Q: What does optB88-vdW give for MoNi3 (Pm-3n)?
A: The energy relative to the Pmmn structure is 45.31 meV/atom.

Q: What does MACE-MPA-0+D3(BJ) (machine-learned potential) give for LiTlO (P6_3mc)?
A: The energy relative to the Pmmn structure is 100.0 meV/atom.

Task: estimate the WC result for ordered Mg0.5Zn0.5O (R-3m) (remark: doubtful: it includes the strain energy of another functional's geometry).
Answer: energy relative to the Pmmn structure 1.31 meV/atom

Q: What does PET-OMat-S (machine-learned potential) give for Cu3Pb (I4/mmm)?
A: The energy relative to the Pmmn structure is 88.15 meV/atom.

Task: estimate the LDA (VWN) result for CsNa2As (R-3m) (remark: doubtful: it includes the strain energy of another functional's geometry).
Answer: energy relative to the Pmmn structure 28.65 meV/atom

Q: What does MACE-MPA-0 (machine-learned potential) give for Ag3Sn (Imm2)?
A: The energy relative to the Pmmn structure is 32.73 meV/atom.

Q: What does optB88-vdW give for MoCu3 (Pm-3n) (remark: doubtful: it includes the strain energy of another functional's geometry)?
A: The energy relative to the Pmmn structure is 193.4 meV/atom.

Q: What does r²SCAN-L give for Au2CuIn (P4/mmm) (remark: doubtful: it includes the strain energy of another functional's geometry)?
A: The energy relative to the Pmmn structure is 26.30 meV/atom.

Q: What does HSE06 give for Cu2InSn (Pmc2_1) (remark: doubtful: it includes the strain energy of another functional's geometry)?
A: The energy relative to the Pmmn structure is 16.69 meV/atom.